Formula, Symmetry, Theory, Result
Li3PoO3(OH), "P21/m, monoclinic", r²SCAN with spin–orbit coupling, spin splitting of the valence band 0.00 meV; valence-band spin-splitting coefficient α 0.00 eV Å; spin-orbit-induced spin splitting in the conduction band 0.00 meV; conduction-band spin-splitting coefficient α 0.00 eV Å
K(NH3)2NH2, "C2221, orthorhombic", r²SCAN with spin–orbit coupling, spin splitting of the valence band 0.00 meV; spin-orbit-induced spin splitting in the conduction band 0.00 meV
NaICl4, C2/c, r²SCAN with spin–orbit coupling, spin splitting of the valence band 0.00 meV; valence-band spin-splitting coefficient α 0.00 eV Å; spin-orbit-induced spin splitting in the conduction band 0.00 meV; conduction-band spin-splitting coefficient α 0.00 eV Å
CaS3O10, "P21/c, monoclinic", r²SCAN with spin–orbit coupling, spin splitting of the valence band 0.00 meV; valence-band spin-splitting coefficient α 0.00 eV Å; spin-orbit-induced spin splitting in the conduction band 0.00 meV; conduction-band spin-splitting coefficient α 0.00 eV Å
anti-Ruddlesden-Popper Ca4P2O, -, r²SCAN with spin–orbit coupling, spin splitting of the valence band 0.00 meV; valence-band spin-splitting coefficient α 0.00 eV Å; spin-orbit-induced spin splitting in the conduction band 0.00 meV; conduction-band spin-splitting coefficient α 0.00 eV Å
La(SeO4)F, "C2/m, monoclinic", r²SCAN with spin–orbit coupling, spin splitting of the valence band 0.00 meV; valence-band spin-splitting coefficient α 0.00 eV Å; spin-orbit-induced spin splitting in the conduction band 0.00 meV; conduction-band spin-splitting coefficient α 0.00 eV Å
Y4(Te4O10)(SO4)4, "P-1, triclinic", r²SCAN with spin–orbit coupling, spin splitting of the valence band 0.00 meV; valence-band spin-splitting coefficient α 0.00 eV Å; spin-orbit-induced spin splitting in the conduction band 0.00 meV; conduction-band spin-splitting coefficient α 0.00 eV Å
Cs2PbNb6Cl18, "R-3, rhombohedral", r²SCAN with spin–orbit coupling, spin splitting of the valence band 0.00 meV; valence-band spin-splitting coefficient α 0.00 eV Å; spin-orbit-induced spin splitting in the conduction band 0.00 meV; conduction-band spin-splitting coefficient α 0.00 eV Å